Calculated properties

| formula | space group | case | method | result |
|---|---|---|---|---|
| RhRuAs$_2$ | Pmn2$_1$ | pair: Rh Ru | a learned potential | energy cost of the most favorable two-atom site exchange from a machine learning interatomic potential, in cells relaxed by that potential and not by DFT -0.10 eV; lowest alternative site-ordering energy with the crystal as zero, by MLIP on cells optimised with the MLIP and not DFT (smallest cells, or any cell when clearly below zero) -14 meV/atom |
| BiRbF$_6$ | P4$_2$/m | - | DFT-r2SCAN | ΔH$_f$ -2.38 eV per atom |
| AgSb$_2$S$_3$Br | P2$_1$/m | - | DFT-r2SCAN | ΔH$_f$ -0.31 eV per atom |
| BaGeP$_2$ | I$\bar{4}$2d | - | DFT-r2SCAN | computed electronic band gap 0.82 eV |